First-principles data

alpha-SnO, vanadium atom occupying a tin lattice site by r2SCAN+rVV10 => number of unpaired electrons per defect of charge +1 2, number of unpaired electrons per defect of charge 0 3, m$_{loc}$(V), q = +1, PAW-sphere projection 1.88 Bohr magnetons, m$_{loc}$(V), q = 0, PAW-sphere projection 2.37 Bohr magnetons
Si0.5Ge0.5(100)-(2×1), with one H on each dimer atom, etch step (*GeH)(*Si)2SiF + HF(g) → (*Si)2SiF2 + *GeH2 (HF breaking the Si-Ge dimer bond), at the Si that starts bonded to F at 1.62, Si at 2.35, Si at 2.36 and Ge at 2.46 Å, whose 2.46 Å bond breaks, 1.22 nm² cell by transition-state theory on rev-vdW-DF2//r2SCAN+rVV10 (remark: r2SCAN+rVV10 missed its lab check on barriers; one random arrangement of the alloy) => log10(r/s⁻¹) for barrier crossing per vacant site from the gas at 1 Torr and 25 °C -12.1, log10(r/s⁻¹) for barrier crossing per vacant site from the gas at 1 Torr and 250 °C -5.5, log10(r/s⁻¹) for barrier crossing per vacant site from the gas at 1 Torr and 600 °C -1.9, log10 k (k in s⁻¹, reaction from the adsorbed state, 25 °C) -7.8, log10 k (k in s⁻¹, reaction from the adsorbed state, 250 °C) 1.0, log10 k (k in s⁻¹, reaction from the adsorbed state, 600 °C) 5.7
amorphous InGaZnO_x (In/Ga/Zn molar ratio 1/1/2), O atom (bonded to 2 Ga and 1 Zn; 3.48 Å from the defect) at an O vacancy holding two H (charge 0; as two H on metals; the missing O was bonded to 3 In and 1 Zn; nearest metals In at 2.1 Å, Zn at 2.3 Å, In at 2.5 Å, In at 2.6 Å and Zn at 3.4 Å) by r2SCAN meta-GGA (remark: not checked against measurements; a learned potential made the glass; includes a lasting rearrangement of the glass; with the core hole its sign may differ) => O 1s binding energy shift in the initial-state approximation, relative to the O mean in the pristine film 0.48 eV, initial-state O 1s core-level binding energy shift relative to the same atom in the defect-free structure 0.10 eV
substitutional S impurity at a lattice site 2.1 Å beneath the (0001) surface of Ru by rev-vdW-DF2 => vertical position of S above the clean surface's outermost atoms -1.53 Å, S offset from the lattice site 0.52 Å, shortest S–Ru distance 2.27 Å, QTAIM charge of S -0.34 e, maximum host-atom displacement Δr$_{max}$ 0.09 Å
bare Cu(111), reaction ethanedithiol → C2H5S2* + H* (by S-H scission; ethanedithiol = 1,2-ethanedithiol), 0.88 nm² cell, gas at 10 Pa by transition-state theory on r2SCAN+rVV10 (remark: this method missed its lab check on sticking probabilities; assumes that the H is carried off) => log10 of the net rate per site in s⁻¹ at 150 °C, ignoring competing reactions 4.4, log10 of the net rate per site in s⁻¹ at 250 °C, ignoring competing reactions 4.4, log10 of the net rate per site in s⁻¹ at 350 °C, ignoring competing reactions 4.3, log10 of the net rate per site in s⁻¹ at 450 °C, ignoring competing reactions 4.3
H-atom loss on electron ionization of gaseous CH$_2$FI (products: CHFI⁺ + H + 2 e⁻) by B2GP-PLYP-D3(BJ)//ωB97X-D3(BJ) (remark: this method's mean absolute error is over its lab check's limit) => reaction threshold energy from thermochemistry at 0 K 12.19 eV
isolated silicon adatom on an unsupported 2H-WS$_2$ monolayer by HSE06 hybrid DFT (remark: the carrier is lower when delocalised; such values missed their lab check) => trap level E$_t$ − E$_v$ (-/0) 2.73 eV, trap depth E$_c$ − E$_t$ (-/0) -0.37 eV, CTL (0/-1) w.r.t. vacuum -3.38 eV
amorphous InGaO_x (In/Ga = 1/5), O atom (bonded to 3 Ga at 1.89 to 1.94 Å), pristine, quenched model 1 by LAK on r2SCAN geometries (remark: such values missed their lab check; a learned potential made the glass) => C_Q(¹⁷O) 4.10 MHz
CCHCHCHCC adsorbed on Al-terminated RuAl(100) by RPBE//rev-vdW-DF2 (remark: the same calculation in rev-vdW-DF2 missed its lab check) => formation energy referenced to gas-phase CH$_4$ and H$_2$ 10.53 eV
gaseous SiBr2I, name: dibromoiodosilyl radical by ωB97X-D3(BJ) => charge on the Si atom from Hirshfeld population analysis (HPA) 0.19 e, Hirshfeld charge per Br atom -0.08 e, charge on the I atom from Hirshfeld population analysis (HPA) -0.04 e, Hirshfeld spin population on the Si atom 0.60, Hirshfeld spin on each Br 0.12, Hirshfeld spin population on the I atom 0.16
the reaction CHCH2CCCHCHC* → CHCHCCCHCHC* + H* on Ir(211) by r2SCAN+rVV10//rev-vdW-DF2 (remark: not checked against measurements) => ΔE$_r$ (each adsorbed species calculated separately) -0.43 eV
amorphous In-Ga oxide (In:Ga = 1:1), H atom (of a hydroxyl; nearest O at 0.982 and 1.73 Å; its O has Ga at 2.04 Å (which has 5 O), In at 2.09 Å (6 O)) at interstitial H (charge +1; as a hydroxyl; nearest metals In at 2.7 Å, Ga at 2.7 Å, In at 2.7 Å, Ga at 2.8 Å and In at 2.9 Å) by r2SCAN meta-GGA (remark: such values missed their lab check, which had only other elements; a learned potential made the glass; includes a lasting rearrangement of the glass) => ²H quadrupolar coupling constant (C_Q) 0.234 MHz, η (EFG) 0.06
gas-phase reaction SiMe3(NHEt) → SiMe3(NH2) + C2H4 by ωB97M-V//PBE0-D3(BJ) (remark: not checked against measurements) => one-step activation enthalpy at 298 K 284.3 kJ/mol, ΔG^‡ for one step at 298 K, 1 bar 286 kJ/mol, ΔG^‡ for one step at 500 K, 1 bar 287 kJ/mol, ΔG^‡ for one step at 700 K, 1 bar 288 kJ/mol
near-interface As dangling bond in Al$_2$O$_3$/In$_{0.5}$Ga$_{0.5}$As(110) with two As-Ga back bonds and one As-In back bond, 1.0 Å into the In0.5Ga0.5As from interface 1, the upper (110) face of In0.5Ga0.5As against Al2O3, total charge 0, reaction: As• + H2 → As-H + H by RPBE (remark: one path at one site in one model; the released atom ends up bonded, not free; not checked against measurements) => reaction energy referenced to isolated reactants, with the products fully separated 2.95 eV
GaN:Se (P63mc, [Se] = 1.2×10²¹ cm⁻³, 2.78% of N sites), neutral dopants in a periodic supercell, undoped r2SCAN lattice parameters, without SOC by HSE06 on r2SCAN geometries (remark: not checked against measurements) => height of the Fermi level above the conduction band bottom 1.336 eV
clean Y$_2$O$_3$(111) surface of the bixbyite phase, reaction Y* + 3 HCl(g) + NH3(g) → Y vacancy holding 3 H + YCl3(NH3)(g) at a top Y atom (originally bonded to 5 O), surface unit cell of 1.94 nm² by ωB97M-V//r2SCAN+rVV10 (remark: not checked against measurements) => energy change of the overall reaction per etched atom -1.59 eV
the transition state of the gas-phase reaction HfCpCl3 + Si(OH)3(Si(OH)3) → Hf(Si(OH)3)CpCl2 + SiCl(OH)3, singlet path; second reactant: a molecular model of an oxygen vacancy, which is an Si-Si bond; surface modeled: silica by ωB97X-D3(BJ) (remark: another of the model's groups binds in the highest saddle, which may lie too low) => r_Si–Cl (forming bond) 2.22 Å, Mayer bond order between the bond-forming Si and Cl atoms 0.83
Si, (B$_{Si}$–S$_{Si}$) defect complex, charge 0, spin 1/2, about C3v symmetry, nucleus: Si with 4 Si at 2.35 to 2.38 Å, 3.79 Å from the atom with the most spin, mean of 6 alike by HSE06 hybrid DFT (remark: probably depends on the cell's size; the isotropic part lacks core polarization) => smallest-magnitude principal value of the ²⁹Si hyperfine tensor -8.43 MHz, ²⁹Si hyperfine parameter A$_2$ (principal values ordered by magnitude) -8.64 MHz, ²⁹Si principal hyperfine coupling constant of largest magnitude -11.4 MHz
BeSe [F$\bar{4}$3m], glide on (110) with slip vector 1/2[1$\bar{1}$0] by r2SCAN meta-GGA => slip vector magnitude 3.651 Å
H-terminated Si(001)-(2×1) with a nearby top-layer Sn atom (one atom, nearest equivalent site not bonded to the reaction site), reaction H* + H* → H2(g) (recombinative desorption) at the two atoms of one dimer (Si-H and Si-H), surface cell area 2.36 nm² by RPBE//r2SCAN+rVV10 (remark: not checked against measurements) => E$_{rxn}$ to fully separated products 1.82 eV, reaction energy to the adsorbed products, before desorption 1.84 eV, E$_{des}$ (product) -0.02 eV
Ti + Pb system (two neutral atoms in free space), lowest electronic state identified by scalar-relativistic r2SCAN => HOMO energy at 2.2 Å -3.65 eV, HOMO energy at 2.4 Å -3.99 eV
β-ZrF4(100), ligand transfer F* + Hacac → acac* + HF, which hands acac to a top Zr atom (originally bonded to 6 F), 1.54 nm² cell by HSE06-D3(BJ)//r2SCAN+rVV10 (remark: not checked against measurements) => adsorption energy before reaction (negative if bound) -1.74 eV, energy of the separated products relative to the separated reactants -0.99 eV, energy change from the separated reactants to the products as adsorbed, desorption not included -1.31 eV, reaction energy of the product desorption step 0.32 eV, ΔE$_{rxn}$ (separated reactants → separated products, lowest-energy surface configuration found) -1.10 eV
gaseous WO2I2, name: diiododioxotungsten by ωB97M-V//ωB97X-D3(BJ) (remark: not checked against measurements; probably a little low, as the bonds to iodine come out too short) => electron affinity (vertical) 2.18 eV, vertical electron detachment energy of the anion 3.04 eV
Ge(100)-(2×1), with one Cl on each dimer atom, etch step (*Ge)2(*GeCl)GeCl + MeOH(g) → (*Ge)2(*GeCl)Ge(OCH3) + HCl(g) (MeOH replacing Cl), 1.28 nm² cell by r2SCAN+rVV10 (remark: the saddle may be that of another motion) => zero-point energy correction to the barrier relative to the adsorbed reactant -0.10 eV, ZPE correction to E$_{TS}$ (referenced to the separated reactants) -0.05 eV